Formula	Symmetry	Case	Theory	Remark	Result
pristine anatase TiO₂(001)	-	etch step COF2(g) → COF (on 1 O and 1 Ti) + F (on 1 Ti) (COF2 breaking its C-F bond), 1.28 nm² surface cell	r2SCAN+rVV10	not checked against measurements; the surface is metastable, as it has a lower form	reaction energy relative to the separated reactants -3.08 eV
Ru(0001), with a quarter layer of O in hcp hollows (2×2)	-	surface Ru atom (bonded to O and 9 Ru, and to O of the adsorbate; 1.1 Å below the adsorbate-free surface's top heavy atom) beside intact adsorbed 2,2,6,6-tetramethyl-3,5-heptanedione (enol), coverage 0.57 per nm²	RPBE ΔSCF on r2SCAN+rVV10 geometries	its lab check passed, but had no case like this	Ru 3d5/2 BE (vs. EF, one-point calibration to experiment) 280.07 eV; Ru 3d5/2 binding energy shift relative to the substrate peak 0.08 eV
CaF2	Fm-3m	C on F's site	r²SCAN	this charge state isn't settled	shortest C–F bond length, q = +5 1.32 Å; displacement of C from the lattice site in charge state +5 1.89 Å; shortest C–F bond length, q = +3 1.44 Å; displacement of C from the lattice site in charge state +3 0.42 Å; shortest C–F bond length, q = +2 1.46 Å; displacement of C from the lattice site in charge state +2 0.35 Å
gaseous CHClBr2	-	name: dibromochloromethane	G0W0@ωB97X-D3(BJ)//ωB97X-D3(BJ)	not checked against measurements	ionization energy of occupied level 8, counted from the highest, degenerate levels grouped 21.0 eV; ionization energy of occupied level 9, counted from the highest, degenerate levels grouped 25.3 eV; ionization energy of occupied level 10, counted from the highest, degenerate levels grouped 28.1 eV
hexagonal Re	P6₃/mmc	free-standing wire, 0.56 nm across and running along [10-10],, periodic cell of 8 atoms, current parallel to the wire, at 300 K	RPBE on rescaled r2SCAN geometries	not checked against measurements	ballistic conductance 3.96 G₀; area-normalized ballistic conductance 1.23 ×10¹⁵ S/m²; ballistic conductance per unit area relative to bulk 1.11; conductivity normalised by its bulk value at the same constant τ 0.670
α-AlF₃(11-20)	-	reaction Al(C2H5)* + F* + C2H6(g) → Al(C2H5)2* + HF(g) at a top Al atom (originally bonded to 5 F), 1.39 nm² surface cell	ωB97M-V//r2SCAN+rVV10	not checked against measurements; a state may be metastable	reaction energy for uptake of the ligand 3.35 eV
rearranged amorphous Al₂O₃ with OH, then modified by adding 5.4 HF per nm²	-	recoil ejection of H2O from the surface, H₂O kicked as a whole along the outward surface normal, no covalent bonds to the surface, O 0.96 Å below the highest atom, 1.11 nm² cell, 0 K	r2SCAN molecular dynamics	not checked against measurements; may be off, as the trajectory didn't conserve energy well; a learned potential made the glass; the threshold for a recoil of one of its atoms alone could be quite different	minimum recoil energy for ejection 1.12 eV; minimum recoil energy for ejection over the removal energy at frozen geometry 0.92
monoclinic ZrO₂	P2₁/c	Pd-for-Zr substitution, total spin moment of 2 μB in the +2 charge state and 1 μB in the +1 charge state, with a metastable structure in the +1 charge state	r2SCAN + one-dimensional multiphonon theory with HSE06 coupling	the same atoms are lower as another defect; one charge would lose its carrier to a band; the host also self-traps holes; from an extrapolated curve; such values missed their lab check badly, and real capture can be far faster	σp(T = 300 K) for direct multiphonon capture of a hole at a defect of charge +1 5.9e-22 cm²
amorphous 1:3:2 indium-gallium-zinc oxide	-	O vacancy (charge +1)	r²SCAN	not checked against measurements; a learned potential made the glass; such forms are almost never the stable ones; some sites may ionize in a larger cell	average overall EPR linewidth (standard deviation) from In, Ga and H hyperfine interactions for 36 sites 147.0 mT; square root of the second central moment of the full In, Ga and H EPR hyperfine pattern, minimum over 36 sites 34.9 mT; standard deviation σ of the entire electron paramagnetic resonance spectrum due to indium, gallium and hydrogen hyperfine splittings, largest of 36 sites 495.9 mT; 1σ dispersion across 36 sites of the root-mean-square width of the complete electron paramagnetic resonance spectrum from In, Ga and H hyperfine couplings 136.0 mT
bulk Ga2O3	C2/m	etch reaction 1/2 Ga2O3(s) + 3 HCl(g) + PEt3(g) → GaCl3(PEt3)(g) + 1.5 H2O(g)	RPBE//r2SCAN+rVV10	only r2SCAN+rVV10 has a lab check's verdict	overall reaction energy, normalized per atom removed -2.20 eV
the reaction Al(N(CH3)2)3* → Al(N(CH3)2)2* + N(CH3)2* on Al-terminated RuAl(100) precovered with 1.9 dmbd per nm²	-	1.61 nm² cell, dmbd: 2,3-dimethylbutadiene	RPBE//rev-vdW-DF2	the layer rearranges into a higher form than its reference, and a lower one may exist	apparent activation energy relative to the gas-phase reactant 3.64 eV
RhF₆···SiH₃N(CH₃)₂ reactant complex on the gas-phase ligand-exchange pathway to Rh(N(CH₃)₂)F₅ + SiH₃F	-	on the quartet potential energy surface	ωB97X-D3(BJ)	-	distance between the Rh and F atoms whose bond is broken in the reaction 1.94 Å; MBO of the Rh–F bond that breaks in the reaction 0.52; distance between the Si and N atoms whose bond is broken in the reaction 1.83 Å; MBO of the Si–N bond that breaks in the reaction 0.79; distance between the Rh and N atoms that become bonded in the reaction 3.61 Å; MBO of the Rh–N bond that forms in the reaction 0.00
cubic RuTi	Pm-3m	C diffusing interstitially, in 1 bar CH₄ + 1 bar H₂, dilute limit assumed, compound phases excluded	PBEsol + harmonic transition-state theory on rescaled r2SCAN geometries and vibrations	not checked against measurements	base-10 logarithm of the permeability in atoms per meter per second at 100 °C -28.2; base-10 logarithm of the permeability in atoms per meter per second at 400 °C -3.2; base-10 logarithm of the permeability in atoms per meter per second at 800 °C 8.6
ligand redistribution ReCl₅(g) + BH₃(g) → ReHCl₄(g) + BH₂Cl(g)	-	-	ωB97X-D3(BJ) (ωB97X-V for some structures)	-	S(TS) − S(reactants) at 298 K and 1 bar, triplet path, step 2 of 2, reactants at infinite separation -122.3 J/(mol K); ZPE(TS) − ZPE(reactants), triplet path, step 2 of 2, reactants at infinite separation 6.1 kJ/mol
amorphous In-Zn-O with In:Zn = 1:2	-	O atom (bonded to 1 In and 3 Zn; 3.47 Å from the defect) at interstitial H (charge -1; as H on metal; nearest metals Zn at 1.6 Å, In at 2.2 Å, Zn at 2.4 Å, Zn at 3.1 Å and In at 3.3 Å)	HSE06 on r2SCAN geometries	such values missed their lab check; a learned potential made the glass; usually not the lowest form at this charge	¹⁷O QCC (C_Q) 2.40 MHz
amorphous In-Zn-O with In:Zn = 1:3	-	O atom (bonded to 1 In and 3 Zn; 3.16 Å from the defect) at an O vacancy holding two H (charge 0; as two H on metals; the missing O was bonded to 4 Zn; nearest metals Zn at 1.7 Å, Zn at 2.0 Å, Zn at 2.5 Å, Zn at 3.1 Å and Zn at 3.4 Å)	LAK on r2SCAN geometries	such values missed their lab check; a learned potential made the glass; includes a lasting rearrangement of the glass	¹⁷O QCC (C_Q) -2.96 MHz